Simulation summary

NbW(0 1 0) surface in Cmmm, 9.1 Å film by r²SCAN => surface formation energy 2.79 J m-2
SrPt2ZnIn in I-4m2, cadmium substitutional on zinc, 1 in 5 by GGA-PBEsol => ΔE_sub 0.15 eV
RuNiAl2 in P4/mmm by r²SCAN-L => mean density of states in a window of roughly ±0.4 eV centred on EF 0.273 states/eV per atom
Hg3Zn3Se2Te4 in Pmm2, neutral selenium vacancy (next to 4 Zn), 24-atom cell by r²SCAN+D3(BJ)-ATM => theoretical largest spacing between adjacent energy levels near the Fermi level 0.729 eV, theoretical ε(lowest unoccupied) − ε(highest occupied) 0.729 eV
WCo2Al(1 1 0) surface in P4/mmm, 3.8 Å film by DFT-LDA => vacuum work function 4.82 eV
Cu3Sn in P63/mmc, platinum substitutional on tin, 1 in 6 by HSE => mean density of states in a window of roughly ±0.4 eV centred on EF 0.242 states/eV per atom
LaY2Ga6 in P-31m, neutral lanthanum-on-yttrium antisite defect, 27-atom cell, from the pure elements by DFT-LDA (remark: doubtful: it includes the strain energy of another functional's geometry) => defect formation enthalpy ΔHf -0.17 eV
YSc5S6(0 1 0) surface in C2/m, 5.5 Å film by BEEF-vdW => mean density of states in a window of roughly ±0.2 eV centred on EF 0.642 states/eV per atom
alpha-MgCl2 in R-3m, sheet, 2 layers by rev-vdW-DF2 => average electron effective mass 0.38 m_0
Ga5NPAs3(1 0 0) surface in Imm2, 7.6 Å film by optPBE-vdW => ionization energy 4.96 eV
Pd6Au2Ag in C2/m, neutral gold vacancy, 36-atom cell by r²SCAN+SOC => mean density of states in a window of roughly ±0.4 eV centred on EF 1.169 states/eV per atom
Co5Si(1 1 0) surface in P4/mmm, 7.3 Å film by HISS (remark: doubtful: it includes the strain energy of another functional's geometry) => surface formation energy 0.85 J m-2
Cu2GaAlO4 in Pmma, neutral O vacancy (next to 1 Al, 1 Cu and 2 Ga), 32-atom cell, from the pure elements by HSE (remark: doubtful: it includes the strain energy of another functional's geometry) => defect formation enthalpy ΔHf 5.02 eV
K2Pd2CoS4 in Fmmm, (110) surface, 10.5 Å film by HSE => E_vac − E_CBM 3.67 eV
Zr6IrSb2 in P31m, neutral zirconium self-interstitial, 27-atom cell, from the pure elements by r²SCAN => defect formation enthalpy ΔHf 4.98 eV
Pb4SnS5(1 1 0) surface in I4/m, 6.6 Å film by r²SCAN+rVV10 => surface formation energy 0.45 J m-2
V4CoRh5Pt2 in C2/m by r²SCAN => density ρ 12.02 g/cc, average nearest-neighbor distance 2.613 Å, lattice parameter along the a axis 7.547 Å, b 7.430 Å, c 6.053 Å, β (conventional cell) 108.1 deg
Co2NiAg in P4mm, (110) surface, 7.3 Å film by GGA-PBEsol => total magnetic moment per atom 1.01 μB/atom
Ba3Cu2O6 in I4/mmm by PBEsol+DMFT => maximum long-time d-shell magnetic moment in the paramagnetic phase 0.232 μ_B, largest equal-time local magnetic moment of any d shell 0.910 μ_B, m*/m_band 1.357
Sc4CuC2Sb in P-6m2, germanium substitutional on antimony, 1 in 4 by MACE-MPA-0 (machine-learned potential) => ΔE_sub 0.09 eV
1T-titanium disulphide in P-3m1, antimony substitutional on titanium, 1 in 9 by HSE (remark: doubtful: it includes the strain energy of another functional's geometry) => ΔE_sub 4.42 eV
VMn2Al5 in I4/mmm, (100) surface, 3.8 Å film by r²SCAN (remark: doubtful: it includes the strain energy of another functional's geometry) => surface formation energy 1.85 J m-2
SrRh6Ge3Si in P-6m2, antimony substitutional on silicon, 1 in 6 by r²SCAN => ΔE_sub 1.53 eV
HfTiCoIn in P4mm by r²SCAN => mean density of states in a window of roughly ±0.2 eV centred on EF 0.803 states/eV per atom, ⟨vF⟩ 2.629 10⁵ m/s, degree of spin polarisation around EF 5.27 %, largest atomic spin magnetic moment 1.253 μ_B